Relaxed structures from a DFT study of these cases:
- an As vacancy with added F near the interface of Al2O3 on In-terminated InAs(001)
- an As vacancy near the interface of Al2O3 on In-terminated InAs(001)

They can include metastable forms and reference structures, such as a clean host or a free molecule. Learned potentials proposed many of the starting structures, and made any amorphous part.

A periodic cell (Al62As39FH2In48O104), relaxed in r2SCAN:
256
Lattice="12.2171 0 0 0 12.2171 0 -0.1269 -0.2775 28.9809" pbc="T T T"
O 8.167 8.042 0.031
In 2.681 0.242 0.329
In 11.908 9.211 0.426
In 6.304 8.784 0.525
In 6.184 3.018 0.559
In 8.979 6.16 0.632
In 9.115 12.023 0.668
As 1.361 4.284 1.398
As 4.412 7.385 1.641
As 4.406 1.571 1.849
As 1.433 10.672 1.79
As 10.734 1.453 1.903
As 10.652 7.574 2.046
As 7.391 10.662 2.01
As 7.511 4.622 2.127
In 0.088 5.94 3.221
In 2.999 9.064 3.218
In 2.851 3.121 3.303
In 9.17 3.048 3.406
In 9.062 9.148 3.444
In 5.9 0.035 3.457
In 5.885 6.123 3.488
In 0.01 12.176 3.465
As 1.49 7.565 4.812
As 7.561 1.526 4.89
As 1.481 1.55 4.946
As 4.378 4.554 4.945
As 10.706 4.585 4.893
As 7.492 7.652 4.938
As 4.425 10.613 4.884
As 10.609 10.685 4.939
In 6.013 3.057 6.413
In 9.098 6.127 6.388
In 12.146 9.086 6.38
In 2.98 -0.02 6.454
In 9.067 0.005 6.465
In 12.132 3.035 6.477
In 2.955 6.143 6.49
In 6.017 9.194 6.476
As 7.517 4.644 7.912
As 1.434 10.639 7.925
As 4.535 1.507 7.971
As 10.583 1.533 7.993
As 1.412 4.613 7.984
As 4.521 7.652 8.009
As 10.573 7.661 7.973
As 7.529 10.719 8.015
In 2.979 3.076 9.444
In 9.027 3.134 9.444
In 12.116 -0.072 9.468
In 12.076 6.115 9.514
In 3.014 9.215 9.505
In 6.047 0.035 9.597
In 6.047 6.139 9.565
In 9.069 9.216 9.566
As 1.412 1.555 10.909
As 1.458 7.662 10.95
As 4.487 4.559 11.034
As 10.569 4.569 11.028
As 7.6 1.615 11.054
As 7.536 7.695 11.131
As 4.452 10.768 11.119
As 10.529 10.812 11.107
In 12.144 9.216 12.414
In 11.715 2.595 12.47
In 2.834 6.027 12.498
In 2.934 0.219 12.55
In 6.015 3.034 12.579
In 9.133 6.141 12.587
In 9.478 0.644 12.734
In 6.058 9.315 12.682
As 1.338 4.259 13.895
As 10.864 7.586 13.953
As 4.293 7.675 14.002
As 1.207 10.983 14.012
As 7.633 11.11 13.98
As 7.5 4.609 14.099
As 4.516 1.516 14.229
F 9.619 1.6 14.821
H 7.809 7.932 15.02
In 9.079 9.208 15.013
In 0.076 5.893 15.441
In 2.848 9.487 15.355
In 3.225 3.399 15.517
In 5.84 6.1 15.507
In 5.909 12.063 15.819
In 8.526 3.026 15.938
O 10.977 9.836 16.201
O 4.623 10.015 16.311
In -0.008 11.515 16.318
O 7.073 1.603 16.447
O 4.077 5.136 16.435
O 10.891 5.164 16.658
O 1.52 6.658 16.911
O 6.312 7.568 16.93
O 1.926 -0.138 17.314
O 8.148 4.749 17.345
O 2.701 2.628 17.419
O 9.352 7.561 17.38
Al 5.014 8.693 17.429
O 1.529 9.483 17.352
O 8.553 9.788 17.375
Al 9.563 5.822 17.483
O 11.997 1.212 17.585
Al 3.08 6.014 17.607
Al 10.379 9.113 17.705
O 9.573 2.658 17.772
Al 7.703 8.248 17.795
Al 1.497 1.43 17.948
Al 1.028 7.939 18.029
O 5.624 0.138 18.081
Al 7.013 1.263 18.162
O 3.865 7.539 18.166
Al 2.084 10.763 18.445
O 6.159 9.514 18.536
Al 10.889 2.035 18.716
O 11.624 8.237 18.699
O 10.522 10.7 18.695
Al 8.74 10.964 18.686
O 8.294 0.345 18.802
Al 8.557 3.711 18.81
O 7.016 2.803 19.026
O 2.576 4.914 18.975
O 3.643 10.359 18.97
Al 3.033 3.201 19.098
Al 5.235 10.975 19.057
O 9.542 5.487 19.283
O 7.574 7.493 19.428
O 5.494 5.06 19.475
O 1.764 7.491 19.546
O 1.805 1.983 19.645
O 11.834 3.303 19.634
O 0.952 11.344 19.804
Al 6.22 6.466 20.041
O 8.195 10.004 20.02
O 4.367 2.601 20.12
Al 3.46 7.884 20.108
Al 11.345 11.384 20.065
O 10.821 0.873 20.178
Al 5.9 3.54 20.165
O 12.098 5.91 20.204
O 9.456 3.23 20.305
Al 10.797 4.637 20.353
Al 1.683 5.721 20.374
Al 11.584 7.615 20.439
O 5.245 7.877 20.409
Al 6.668 9.052 20.356
Al 8.914 6.535 20.707
O 5.691 10.625 20.8
O 9.873 8.012 20.891
Al 0.685 2.678 20.981
O 3.015 9.253 21.236
O 7.352 6.038 21.34
O 3.098 6.463 21.259
Al 1.722 11.986 21.349
O 3.48 -0.108 21.444
Al 10.033 2.003 21.402
O 10.692 10.467 21.443
O 1.528 4.202 21.504
Al 9.039 9.603 21.509
Al 4.308 1.515 21.605
O 6.031 0.976 21.681
O 6.739 3.518 21.708
O 10.025 5.474 21.753
O 0.223 8.099 21.881
O 1.106 1.23 22.035
O 7.424 8.726 22.047
Al 4.168 10.409 21.973
O 11.419 2.701 22.25
Al 1.623 9.127 22.322
Al 6.696 11.631 22.291
O 0.922 10.784 22.358
O 8.396 11.08 22.428
O 8.827 1.586 22.563
Al 7.087 2.08 22.691
Al 7.02 5.109 22.788
Al 3.962 6.402 22.781
O 3.876 2.555 22.902
O 5.194 5.123 22.924
Al 11.504 10.74 23.014
O 4.809 7.872 23.159
O 5.453 10.822 23.194
Al 1.343 4.588 23.266
O 10.94 0.179 23.442
O -0.038 5.62 23.444
Al 0.081 1.555 23.495
O 8.473 4.4 23.545
Al 10.251 5.242 23.535
Al 6.508 8.111 23.464
Al 9.03 0.067 23.641
O 3.103 10.381 23.571
Al -0.064 7.479 23.729
O 1.741 8.211 23.783
O 7.181 0.474 23.873
Al 4.757 3.678 23.86
O 2.743 5.564 23.905
O 7.14 6.556 24.062
O 11.495 9.37 24.089
O 6.342 2.82 24.206
O 0.996 3.104 24.17
O 10.317 6.902 24.228
Al 4.341 11.283 24.442
O 4.536 0.671 25.043
O 6.571 9.06 25.026
Al 2.69 9.18 24.96
O 0.768 0.847 25.136
Al 8.355 3.64 25.134
O 9.023 11.243 25.123
O 10.116 4.153 25.224
Al 6.49 1.254 25.376
O 4.475 4.541 25.472
Al 3.329 5.949 25.592
O 0.245 7.534 25.62
Al 7.499 10.468 25.605
O 3.564 7.74 25.695
Al 1.319 2.453 25.788
Al 7.276 6.384 25.843
Al 11.985 9.322 25.823
O 4.223 10.15 25.79
O 8.188 2.009 25.877
O 1.458 10.135 25.912
Al 10.442 6.979 25.975
O 7.245 4.603 26.181
Al 5.171 8.43 26.218
O 6.442 11.74 26.279
O 11.442 10.954 26.393
Al 0.745 11.774 26.366
O 8.74 7.052 26.535
Al 4.092 1.394 26.599
O 2.795 2.444 26.609
O 5.637 2.25 26.729
Al 5.616 4.053 26.73
O 5.835 6.88 26.657
Al 10.935 4.058 26.768
O 10.606 8.572 26.795
O 0.2 3.135 26.932
Al 9.777 10.933 26.878
O 2.25 5.699 26.986
O 11.371 5.755 27.008
Al 0.726 6.651 27.107
O 8.253 9.919 27.064
Al 5.084 10.979 27.14
Al 8.762 1.782 27.564
O 4.012 -0.005 27.729
O 9.534 0.223 27.718
Al 9.013 8.508 27.729
O 10.074 2.931 27.835
O 5.42 9.399 27.779
O 0.997 0.407 27.932
H 9.188 5.051 28.172
O 4.991 4.279 28.364
O 0.866 7.756 28.394
In 11.936 2.072 28.745
O 10.043 9.988 28.735
O 7.604 1.593 28.849
In 3.162 5.225 28.947

A periodic cell (Al62As39FH2In48O104, charge +2), relaxed in HSE06:
256
Lattice="12.2171 0 0 0 12.2171 0 -0.1269 -0.2775 28.9809" pbc="T T T"
O 8.163 8.016 0.017
In 2.676 0.215 0.311
In 11.9 9.18 0.433
In 6.302 8.772 0.475
In 6.175 3.021 0.574
In 8.973 6.152 0.64
In 9.15 11.951 0.67
As 1.366 4.272 1.414
As 4.421 7.378 1.632
As 4.396 1.551 1.838
As 1.424 10.655 1.786
As 10.72 1.432 1.893
As 7.388 10.63 1.997
As 7.504 4.62 2.139
As 10.638 7.565 2.063
In 0.09 5.93 3.198
In 2.992 9.045 3.19
In 2.855 3.101 3.289
In 5.895 0.015 3.417
In 9.158 3.029 3.381
In 9.046 9.131 3.441
In 0.002 12.163 3.439
In 5.876 6.119 3.476
As 1.485 7.554 4.805
As 1.466 1.539 4.924
As 7.541 1.513 4.87
As 4.37 4.546 4.935
As 10.699 4.57 4.865
As 7.48 7.638 4.937
As 4.421 10.598 4.857
As 10.601 10.675 4.925
In 9.089 6.098 6.34
In 12.141 9.08 6.345
In 2.963 -0.038 6.392
In 9.043 -0.015 6.417
In 5.998 3.046 6.38
In 12.139 3.045 6.431
In 5.995 9.178 6.442
In 2.949 6.132 6.468
As 4.482 1.506 7.931
As 10.578 1.529 7.932
As 7.507 4.632 7.891
As 10.565 7.633 7.93
As 1.439 10.632 7.901
As 1.407 4.601 7.983
As 4.509 7.644 7.999
As 7.498 10.716 7.985
In 12.12 -0.043 9.371
In 2.976 3.072 9.431
In 9.034 3.108 9.363
In 5.961 0.01 9.513
In 6.033 6.121 9.527
In 12.084 6.133 9.472
In 3.006 9.208 9.479
In 9.025 9.161 9.463
As 1.436 1.489 10.922
As 7.492 1.652 10.937
As 1.454 7.665 10.94
As 4.474 4.559 11.034
As 10.499 4.605 10.977
As 10.599 10.714 10.955
As 7.511 7.699 11.095
As 4.431 10.759 11.124
In 9.077 0.141 12.312
In 12.045 2.988 12.308
In -0.006 9.244 12.431
In 2.877 6.085 12.486
In 2.919 0.145 12.625
In 5.977 3.03 12.582
In 9.137 6.224 12.564
In 5.973 9.232 12.66
F 10.559 1.573 13.117
As 10.896 7.614 13.92
As 1.387 4.377 13.987
As 7.46 4.695 14.022
As 7.617 10.95 14.01
As 4.256 7.681 14.067
As 1.161 10.989 14.092
As 4.51 1.541 14.263
H 7.881 7.909 15.116
In 9.153 9.153 15.11
In -0.004 5.947 15.497
In 2.815 9.526 15.455
In 3.197 3.369 15.603
In 5.803 6.095 15.569
In 6.139 0.053 15.753
In 8.573 3.452 15.974
O 7.386 1.712 16.318
O 10.988 9.83 16.268
O 10.585 5.202 16.426
O 4.581 9.952 16.368
In 12.088 11.577 16.391
O 4.041 5.121 16.468
O 1.468 6.651 16.946
O 6.353 7.568 16.931
O 1.714 -0.069 17.305
O 2.527 2.629 17.437
O 7.997 4.93 17.426
Al 5.022 8.633 17.421
O 8.56 9.875 17.398
Al 9.48 5.911 17.525
O 9.363 7.645 17.471
O 1.658 9.495 17.468
O 11.759 1.187 17.641
O 9.529 2.89 17.731
Al 3.042 5.997 17.658
Al 7.684 8.344 17.847
Al 10.422 9.124 17.798
O 6.187 0.04 17.991
Al 7.411 1.352 18.04
Al 1.262 1.484 18.008
Al 1.089 7.959 18.091
O 3.861 7.519 18.178
O 6.131 9.476 18.539
Al 2.098 10.897 18.469
O 8.852 0.548 18.598
O 11.679 8.225 18.731
Al 8.835 11.051 18.692
Al 10.54 1.898 18.816
O 10.584 10.663 18.775
Al 8.508 3.842 18.865
O 7.05 2.784 18.991
O 2.572 4.87 19.001
O 3.697 10.938 18.962
Al 5.372 11.052 18.984
Al 2.97 3.144 19.124
O 9.528 5.45 19.299
O 5.562 5.037 19.468
O 7.576 7.531 19.452
O 11.762 3.218 19.641
O 1.804 7.393 19.566
O 1.748 1.95 19.679
O 0.958 11.376 19.839
O 8.174 10.114 20
O 4.353 2.565 20.09
Al 5.895 3.493 20.141
Al 6.248 6.458 20.051
O 12.087 5.883 20.197
Al 3.47 7.787 20.18
Al 11.381 11.358 20.165
O 10.825 0.819 20.335
O 9.437 3.101 20.255
Al 10.817 4.589 20.353
Al 1.673 5.672 20.406
O 5.248 7.85 20.419
Al 6.653 9.062 20.363
Al 11.601 7.597 20.468
Al 8.939 6.527 20.76
O 5.705 10.644 20.757
O 9.879 8.008 20.876
Al 0.619 2.646 20.999
O 3.013 9.267 21.141
O 7.373 6.024 21.345
O 3.102 6.398 21.303
Al 1.715 -0.203 21.384
O 3.461 -0.083 21.527
Al 10.034 1.987 21.489
O 1.492 4.165 21.509
Al 9.02 9.625 21.498
O 10.677 10.425 21.496
Al 4.308 1.515 21.618
O 6.031 0.971 21.674
O 6.744 3.498 21.68
O 10.027 5.416 21.746
O 0.264 8.1 21.874
Al 4.164 10.438 21.884
O 7.428 8.733 22.023
O 1.068 1.236 22.072
O 11.393 2.727 22.309
Al 1.668 9.155 22.345
Al 6.682 11.632 22.318
O 0.899 10.79 22.354
O 8.38 11.087 22.425
O 8.804 1.587 22.617
Al 7.07 2.077 22.696
Al 7.025 5.093 22.794
Al 3.969 6.36 22.824
O 3.876 2.57 22.892
O 5.212 5.097 22.942
Al 11.497 10.723 23.052
O 5.416 10.792 23.146
O 4.817 7.829 23.156
Al 1.339 4.552 23.279
O -0.028 5.602 23.434
O 10.921 0.168 23.462
Al 0.062 1.547 23.534
O 8.471 4.375 23.545
Al 10.27 5.206 23.545
Al 6.51 8.097 23.45
O 3.072 10.303 23.512
Al 9.011 0.051 23.66
Al -0.041 7.462 23.731
O 1.75 8.17 23.772
O 7.15 0.438 23.875
Al 4.755 3.664 23.874
O 2.746 5.516 23.925
O 7.159 6.549 24.047
O 11.512 9.34 24.101
O 6.332 2.795 24.202
O 0.983 3.085 24.202
O 10.334 6.871 24.219
Al 4.294 11.237 24.388
O 4.497 0.61 25.024
Al 2.677 9.134 24.963
O 6.564 9.051 25.003
Al 8.353 3.61 25.132
O 9.007 11.22 25.126
O 0.741 0.831 25.161
O 10.115 4.126 25.219
Al 6.478 1.223 25.375
O 4.47 4.515 25.485
Al 3.322 5.915 25.612
O 0.262 7.511 25.625
Al 7.486 10.447 25.61
O 3.56 7.702 25.691
O 4.199 10.111 25.744
Al 1.308 2.428 25.812
Al 7.279 6.355 25.827
Al 11.985 9.29 25.833
O 8.176 1.98 25.87
O 1.451 10.116 25.909
Al 10.447 6.946 25.965
O 7.238 4.574 26.172
Al 5.17 8.401 26.184
O 6.425 11.714 26.275
O 11.432 10.921 26.403
Al 0.729 11.748 26.376
O 8.746 7.009 26.526
Al 4.073 1.347 26.574
O 2.785 2.402 26.62
O 5.845 6.866 26.635
O 5.611 2.21 26.7
Al 5.614 4.009 26.727
Al 10.932 4.032 26.764
O 10.604 8.533 26.789
Al 9.763 10.906 26.872
O 0.201 3.121 26.96
O 2.256 5.686 27.016
O 11.374 5.726 26.994
Al 0.72 6.629 27.116
O 8.252 9.882 27.055
Al 5.051 10.949 27.092
Al 8.739 1.757 27.563
O 3.983 -0.049 27.71
O 9.484 0.182 27.728
Al 9.011 8.466 27.705
O 5.399 9.376 27.742
O 10.073 2.887 27.813
O 0.974 0.38 27.947
H 9.248 5.011 28.219
O 4.989 4.246 28.362
O 0.843 7.729 28.406
In 11.915 2.047 28.736
O 10.05 9.952 28.732
O 7.582 1.637 28.843
In 3.169 5.201 28.951

A periodic cell (Al62As39FH2In48O104, charge +1, net moment 1 μB), relaxed in HSE06:
256
Lattice="12.2171 0 0 0 12.2171 0 -0.1269 -0.2775 28.9809" pbc="T T T"
O 8.166 8.035 0.013
In 2.682 0.202 0.309
In 6.305 8.768 0.479
In 11.962 9.069 0.507
In 6.15 3.045 0.59
In 8.96 6.153 0.597
In 9.255 11.843 0.676
As 1.386 4.246 1.421
As 4.438 7.363 1.636
As 4.405 1.525 1.838
As 1.459 10.626 1.789
As 10.745 1.399 1.885
As 7.405 10.621 1.992
As 7.527 4.614 2.133
As 10.641 7.472 2.088
In 0.093 5.86 3.229
In 3.017 9.019 3.204
In 2.87 3.063 3.296
In 5.911 -0.008 3.416
In 9.162 2.99 3.362
In 9.057 9.091 3.417
In 0.026 12.13 3.436
In 5.898 6.098 3.479
As 1.502 7.51 4.795
As 1.491 1.493 4.924
As 7.561 1.478 4.864
As 4.396 4.511 4.923
As 10.708 4.498 4.877
As 7.508 7.603 4.934
As 4.451 10.565 4.859
As 10.626 10.625 4.9
In 9.109 6.052 6.34
In 12.162 9.037 6.341
In 6.022 3.013 6.378
In 12.16 2.983 6.44
In 6.026 9.14 6.44
In 2.986 12.134 6.4
In 9.073 12.153 6.395
In 2.971 6.089 6.459
As 4.517 1.463 7.919
As 10.598 1.466 7.923
As 7.535 4.585 7.892
As 10.59 7.584 7.92
As 1.459 10.583 7.897
As 1.439 4.544 7.962
As 4.544 7.591 7.976
As 7.544 10.666 7.967
In 3.009 3.025 9.426
In 9.064 3.048 9.361
In 12.134 12.12 9.381
In 6.014 -0.032 9.491
In 6.06 6.08 9.528
In 12.111 6.069 9.451
In 9.056 9.11 9.468
In 3.044 9.152 9.46
As 1.472 1.437 10.897
As 7.533 1.594 10.935
As 1.504 7.579 10.891
As 4.511 4.509 11.026
As 10.538 4.541 10.959
As 10.628 10.647 10.961
As 7.541 7.645 11.097
As 4.501 10.697 11.069
In 9.1 0.07 12.334
In 12.095 2.937 12.302
In 0.077 9.166 12.393
In 2.912 6.033 12.486
In 2.952 0.033 12.564
In 6.019 2.984 12.578
In 9.169 6.151 12.555
In 6.006 9.194 12.668
F 10.583 1.537 13.054
As 10.932 7.551 13.865
As 1.412 4.34 13.994
As 7.499 4.637 14.045
As 1.212 10.916 14.003
As 7.623 10.908 14.041
As 4.263 7.662 14.058
As 4.505 1.502 14.199
H 7.938 7.855 15.084
In 9.213 9.106 15.102
In 0.005 5.92 15.492
In 5.817 6.09 15.536
In 2.779 9.515 15.47
In 3.252 3.343 15.589
In 6.085 0.041 15.744
In 8.553 3.376 16.032
In 11.838 11.774 16.144
O 10.982 9.732 16.226
O 7.299 1.712 16.376
O 4.557 9.935 16.366
O 4.055 5.113 16.462
O 10.639 5.184 16.494
O 6.351 7.562 16.917
O 1.464 6.619 16.955
O 1.623 -0.104 17.214
O 2.667 2.587 17.442
O 8.024 4.906 17.449
Al 5.011 8.615 17.408
O 1.669 9.43 17.431
O 8.506 9.841 17.365
Al 9.501 5.9 17.548
O 9.363 7.63 17.483
O 11.875 1.471 17.636
Al 3.05 5.984 17.652
O 9.516 2.848 17.806
Al 7.687 8.309 17.833
Al 10.421 9.135 17.775
O 5.889 0.117 17.935
Al 1.358 1.462 17.951
Al 7.209 1.33 18.1
Al 1.065 7.936 18.085
O 3.871 7.496 18.189
Al 1.986 10.884 18.389
O 6.066 9.496 18.542
O 8.502 0.436 18.735
O 10.503 10.693 18.734
Al 8.741 11.002 18.667
Al 10.781 2.152 18.811
O 11.672 8.26 18.753
Al 8.494 3.832 18.901
Al 5.235 11.051 18.944
O 7.006 2.82 19.024
O 2.553 4.876 19.003
O 3.559 10.903 18.991
Al 2.982 3.159 19.124
O 9.525 5.514 19.328
O 7.542 7.527 19.45
O 5.51 5.065 19.5
O 1.796 7.41 19.569
O 1.741 1.983 19.662
O 11.802 3.378 19.711
O 0.884 11.409 19.798
O 8.137 10.05 19.984
O 4.333 2.599 20.134
Al 6.214 6.478 20.071
Al 11.305 11.437 20.087
O 10.803 0.928 20.236
Al 5.868 3.53 20.177
Al 3.453 7.81 20.176
O 9.446 3.245 20.32
O 12.081 5.949 20.261
Al 10.787 4.688 20.424
Al 1.665 5.697 20.412
O 5.225 7.874 20.448
Al 6.611 9.09 20.352
Al 11.583 7.656 20.491
O 5.656 10.685 20.734
Al 8.898 6.59 20.756
O 9.859 8.059 20.892
Al 0.644 2.694 21.013
O 3.004 9.274 21.169
Al 1.679 -0.185 21.323
O 3.093 6.422 21.312
Al 10.022 2.04 21.45
O 7.347 6.056 21.363
O 3.426 -0.056 21.525
O 1.51 4.2 21.538
Al 8.997 9.65 21.475
O 10.65 10.5 21.458
Al 4.273 1.54 21.638
O 5.996 1.009 21.671
O 6.733 3.533 21.705
O 9.998 5.523 21.797
O 0.234 8.154 21.907
Al 4.134 10.475 21.874
O 7.397 8.758 22.03
O 1.059 1.254 22.053
O 11.387 2.739 22.308
O 0.899 10.817 22.341
Al 6.643 11.659 22.265
Al 1.659 9.184 22.359
O 8.342 11.125 22.368
O 8.789 1.62 22.567
Al 7.05 2.097 22.695
Al 7.025 5.116 22.81
Al 3.958 6.379 22.831
O 3.87 2.583 22.933
O 5.207 5.122 22.958
Al 11.492 10.741 23.016
O 5.4 10.817 23.132
O 4.805 7.837 23.207
Al 1.333 4.581 23.297
O 10.902 0.185 23.439
Al 0.048 1.562 23.515
O -0.038 5.626 23.457
Al 6.502 8.105 23.454
O 3.056 10.328 23.534
Al 8.987 0.094 23.57
O 8.475 4.402 23.563
Al 10.251 5.259 23.577
O 7.138 0.486 23.846
Al -0.041 7.486 23.753
O 1.748 8.193 23.781
Al 4.758 3.689 23.891
O 2.742 5.54 23.941
O 7.168 6.571 24.068
O 11.505 9.387 24.12
O 6.344 2.831 24.217
O 0.974 3.099 24.197
O 10.347 6.913 24.272
Al 4.292 11.25 24.389
O 4.514 0.616 25.034
O 6.566 9.061 25.014
Al 2.669 9.151 24.977
O 8.962 11.278 25.041
Al 8.344 3.635 25.148
O 0.719 0.842 25.156
O 10.103 4.159 25.249
Al 6.487 1.247 25.372
O 4.476 4.537 25.497
Al 3.331 5.935 25.62
O 0.304 7.535 25.645
Al 7.479 10.444 25.605
O 3.545 7.725 25.724
Al 1.299 2.438 25.802
O 4.206 10.127 25.751
O 8.185 2 25.889
Al 7.297 6.397 25.855
Al 11.985 9.302 25.853
O 1.444 10.134 25.94
Al 10.447 6.962 26.019
O 7.244 4.608 26.194
Al 5.164 8.417 26.191
O 6.449 11.725 26.274
O 11.412 10.947 26.403
Al 0.725 11.767 26.379
Al 4.078 1.364 26.573
O 2.777 2.4 26.607
O 5.841 6.885 26.645
O 8.754 7.078 26.554
O 5.61 2.232 26.694
Al 5.62 4.032 26.739
Al 9.726 11.095 26.667
Al 10.933 4.044 26.784
O 10.693 8.511 26.881
O 0.201 3.127 26.958
O 2.264 5.67 27.012
O 11.39 5.734 27.014
O 8.378 9.947 27.015
Al 0.74 6.627 27.124
Al 5.065 10.971 27.091
Al 8.736 1.794 27.598
O 3.995 -0.032 27.711
O 9.486 0.204 27.742
O 5.44 9.403 27.738
O 10.09 2.9 27.847
Al 9.1 8.557 27.79
O 0.979 0.384 27.95
H 9.196 5.021 28.158
O 4.978 4.261 28.368
O 0.923 7.634 28.482
O 7.556 1.699 28.835
In 11.948 2.073 28.757
O 10.06 9.796 28.93
In 3.154 5.223 28.955
